Simulation summary

DFT (PBEsol) gives an adsorbed Si monomer on the clean (0001) surface of beta-Si3N4 (remark: not checked against measurements; the adatom is metastable, as it's lower once it enters or rearranges the surface; the surface is metastable, as it has a lower form) an adsorption energy relative to the free atom (negative = bound) of -5.076 eV.
harmonic transition-state theory on optB88-vdW//rev-vdW-DF2 predicts that CH2CHCHCH* → CHCHCHCH* + H* on Ru(0001) (remark: the same calculation in rev-vdW-DF2 missed its lab check on barriers) has a lg(k_fwd/s⁻¹) at 200 °C of 8.9, a lg(k_fwd/s⁻¹) at 300 °C of 9.5, a lg(k_fwd/s⁻¹) at 400 °C of 10.0 and a log10 of the site-normalized backward rate constant in s⁻¹ at unit coverages, 300 °C of 6.1.
RPBE gives diffusion of the Ni vacancy along the coincidence interface of NiAl(110) with bcc Ta(110) (2:3 surface unit cells, twist angle 0°, in-plane strain in Ta of 0.1% and 0.1%) (remark: the same calculation in r2SCAN missed its lab check; an idealized interface; may depend on the cell's width) a migration barrier along [1-10] of 1.88 eV, an excess migration barrier over bulk for the easiest direction of -1.18 eV and a migration barrier in the easiest direction minus the bulk's, plus the segregation energy of -1.16 eV.
HSE06 hybrid DFT gives wurtzite GaN with Be on 16.7% of the cation sites and Zr on 16.7% of the cation sites (stress-free, one quasi-random Ga32Be8Zr8N48 cell, single domain) (remark: not checked against measurements) an elastic stiffness constant C11 of 298 GPa, an elastic stiffness constant C12 of 133 GPa, an elastic stiffness constant C13 of 119 GPa, an elastic stiffness constant C33 of 281 GPa and an elastic stiffness constant C44 of 89 GPa.
r²SCAN+rVV10 gives one Cr atom on free-standing pristine monolayer 1T-HfS2 (where it lands) (remark: this method missed its lab check) a d⊥ from the sheet mid-plane of 2.32 Å.
LAK on r²SCAN geometries predicts that a Ga atom (neighbours O at 1.82, 1.88 and 1.94 Å; nearest metal Ga at 2.98 Å; 1.71 Å from the defect) with the most spin in its sphere at an O vacancy holding one H (charge 0; as H on metal; the missing O was bonded to 3 Ga; nearest metals Ga at 1.7 Å, Ga at 1.7 Å, Ga at 2.0 Å, Ga at 3.3 Å and Zn at 3.4 Å) in gallium zinc oxide (amorphous, 2 Ga per 1 Zn) (remark: not checked against measurements; a learned potential made the glass; the isotropic part lacks core polarization; this form is never the stable one in HSE06) has an isotropic component of the ⁶⁹Ga hyperfine coupling tensor of 3209 MHz, a ⁶⁹Ga hyperfine tensor principal component with the smallest absolute value of 3129 MHz, a principal ⁶⁹Ga hyperfine coupling constant of intermediate magnitude of 3132 MHz and a principal ⁶⁹Ga HFCC (largest in magnitude) of 3366 MHz.
DFT-LDA predicts that La-doped rutile TiO2 with 2 La replacing Ti and 1 O vacancy per 16 formula units (lowest-energy config. found, stress = 0, SG P1, ideal rutile axes, a ≤ b) (remark: not checked against measurements; the rutile cell is partly reconstructed; the rutile cell can't hold a distortion that may lower it) has an a of 4.600 Å, a b-axis lattice constant of 4.675 Å, a lattice constant c of 3.066 Å, a volume per formula unit of 32.87 Å3 and a maximum lattice angle deviation from 90° of 4.2 °.
r²SCAN ΔSCF on r²SCAN+rVV10 geometries gives an O atom (bonded to C, and to 3 Co of the surface) of intact adsorbed MeCHO on pristine Co(0001) (adsorption density 1.19 nm⁻²) (remark: not checked against measurements) a core-level O 1s binding-energy shift (relative to O bonded to C in gaseous MeCHO, after adding the adsorbate-free surface's work function) of -2.09 eV, an initial-state part of the O 1s shift (relative to O bonded to C in gaseous MeCHO, after adding the adsorbate-free surface's work function) of 2.29 eV and a final-state (screening) part of the O 1s shift (relative to O bonded to C in gaseous MeCHO, after adding the adsorbate-free surface's work function) of -4.38 eV.
HSE06 on r²SCAN+rVV10 geometries gives vacancy-compensated Mg-doped HfO2 (monoclinic, P21/c) with 6.25% Mg on cation sites and 3.12% vacancies on O sites (stress-free, Hf30Mg2O62 SQS supercell, one configuration) (remark: not checked against measurements) an E − E_Pca2_1 of -70.7 meV per formula unit.
scalar-relativistic r²SCAN gives the isolated neutral He–Hf diatomic system (lowest-energy spin-unrestricted solution found) a N↑ − N↓ at 1.4 Å separation of 2, a N↑ − N↓ at 1.5 Å separation of 2, a N↑ − N↓ at 1.6 Å separation of 2, a N↑ − N↓ at 1.8 Å separation of 2, a N↑ − N↓ at 2 Å separation of 2 and a N↑ − N↓ at 2.2 Å separation of 2.
r²SCAN+rVV10 gives polar orthorhombic (Pca21) Hf0.5Zr0.5O2 with Gd on 6.25% of the cation sites and compensating vacancies on 1.56% of the O sites (Hf15Zr15Gd2O63 SQS supercell, one configuration, matched to the polar phase's (001) plane at -3% biaxial strain, own lowest-energy orientation) an ECN of O of 3.4 and a mean O bond length of 2.131 Å.
LAK ΔSCF on r²SCAN geometries gives an O atom (neighbours Ga at 1.83 Å (which has 4 O), Zn at 1.96 Å (4 O), In at 2.13 Å (6 O)) in InGaZnO4 quenched into the amorphous state at 270 K ps⁻¹ (defect-free, melt-quenched sample 1) (remark: not checked against measurements; a learned potential made the glass) a XPS chemical shift ΔEb of the O 1s level relative to its mean in the defect-free film of -0.03 eV.
r²SCAN ΔSCF on r²SCAN+rVV10 geometries predicts that a surface Ti atom (bonded to 8 Si, and to S of the adsorbate; level with the adsorbate-free surface's top heavy atom) beside intact adsorbed H2S on bare, unpassivated (001) surface of the C54 polymorph of TiSi2 (adsorption density 0.64 nm⁻²) (remark: its lab check passed, but had no case like this; the thin slab distorts; the surface is metastable, as it has a lower form; at best metastable, as a reacted form is lower) has a Ti 2p3/2 core-level shift with respect to the substrate line of 0.50 eV, a Ti 2p3/2 BE shift from the substrate line (initial-state part only) of 0.84 eV and a final-state component of the Ti 2p3/2 CLS (referenced to the substrate line) of -0.34 eV.
r²SCAN + Boltzmann transport with a constant relaxation time predicts that Li4RhH5 [I4/mmm] (r2SCAN-relaxed structure) (remark: this method missed its lab check on Hall coefficients for a constant mean free path) has a weak-field ordinary Hall coefficient at 295 K with the magnetic field along the a axis of -0.556 ×10⁻¹⁰ m³/C, a low-field ordinary Hall coefficient RH at 295 K for B ∥ c of -5.36 ×10⁻¹⁰ m³/C and a 295 K ordinary Hall coeff. (low field, avg. over directions, − for electrons, + for holes) of -2.16 ×10⁻¹⁰ m³/C.
ωB97M-V/C-PCM//B3LYP-D4 with no outer waters gives the formation of [Mn(NH3)(H2O)5]³⁺ from [Mn(H2O)6]³⁺ and NH3 in water with loss of H2O (remark: the same calculation in ωB97M-V/SMD missed its lab check) a log10 of the association constant at 25 °C of 13.1.
rev-vdW-DF2//r²SCAN+rVV10 gives the reaction [C6H5N]H* + TiCl4 → [C6H5N]TiCl3* + HCl at a full inhibitor layer of aniline (bound by aniline → C6H6N* + ½ H2; 4.5 per nm²), less one molecule per cell, on bare TiN(100) (1.78 nm² cell) (remark: not checked against measurements; a lower path may exist; the top may be a constrained point on the way into the layer) an ETS − E(separated reactants) of 0.09 eV.
ωB97M-V//ωB97X-D3(BJ) gives the gas-phase dissociation AlMe2(NEtMe)⁻ → AlMe2⁻ + NEtMe (remark: not checked against measurements; the ion is at best metastable) a dissociation energy D_0 of 2.88 eV.
DFT (PBEsol) predicts that polar orthorhombic (Pca21) HfO2 with La on 3.12% of the cation sites, Sc on 3.12% of the cation sites and compensating vacancies on 1.56% of the O sites (stress-free, one quasi-random Hf30LaScO63 cell) (remark: not checked against measurements) has an arithmetic mean of the Voigt and Reuss bulk moduli of 208 GPa and an arithmetic mean of the Voigt and Reuss shear moduli of 105 GPa.
harmonic transition-state theory on r²SCAN+rVV10//rev-vdW-DF2 gives CH3C(CH2)(CH3)N* → CH3C(CH2)CH3* + N* on Mo(111) (remark: the same calculation in rev-vdW-DF2 missed its lab check on barriers) a lg(k_fwd/s⁻¹) at 200 °C of 8.4, a lg(k_fwd/s⁻¹) at 300 °C of 9.3, a lg(k_fwd/s⁻¹) at 400 °C of 9.9 and a log10 of the site-normalized backward rate constant in s⁻¹ at unit coverages, 300 °C of 3.1.
scalar-relativistic Hartree-Fock gives the isolated neutral K–Se diatomic system (lowest electronic state found, relative to the separated-atom limit) (remark: not checked against measurements) an E_int at R = 0.5 Å of 1221.8 eV, an E_int at R = 0.6 Å of 681.7 eV, an E_int at R = 0.7 Å of 419.0 eV, an E_int at R = 0.8 Å of 275.1 eV, an E_int at R = 0.9 Å of 185.1 eV and an E_int at R = 1 Å of 124.9 eV.
ωB97M-V/SMD//B3LYP-D4 predicts that the fifth transition state in the aqueous cleavage of the Si-N bond of Si(NH2)2F-NHSiH3 (a cluster model of silicon nitride) by water (helped by H3PO4) (3 further explicit waters, etchant at 1 mol/L, associative path; at this point: Si-O breaks) has a Si-N Wiberg bond order (bond to the leaving group) of 0.72, an IAO partial charge of the central Si of 1.83 e and a partial charge on the leaving nitrogen from intrinsic atomic orbital analysis of -1.19 e.
r²SCAN-D4//ωB97X-D3(BJ) gives the gas-phase dissociative electron attachment e⁻ + SiMe3(NEtMe) → SiMe3 + NEtMe⁻ (remark: not checked against measurements) a 0 K thermochemical limit for the reaction of 3.16 eV.
r²SCAN+rVV10 predicts that CoCp(CO)2 adsorbed on bare rutile SnO2(110) (molecular adsorbate, areal density 0.78 nm⁻²) has a min. d(Co–Sn), adsorbate Co to surface Sn of 2.68 Å, a min. d(C–O), adsorbate C to surface O of 1.42 Å, a largest-magnitude change in Co-C bond length on adsorption (signed) of 0.224 Å, a largest-magnitude change in C-O bond length on adsorption (signed) of 0.040 Å and a largest adsorption-induced change in C-C bond length of 0.018 Å.
r2SCAN meta-GGA gives Hf0.5Zr0.5O2 with the monoclinic P21/c structure and 6.25% cationic substitution by Si (stress-free, Hf15Zr15Si2O64 SQS supercell, one configuration) (remark: not checked against measurements) a shortest pseudocubic lattice parameter of 5.125 Å, a pseudocubic lattice parameter bpc, with apc ≤ bpc ≤ cpc of 5.139 Å and a largest pseudocubic lattice parameter of 5.362 Å.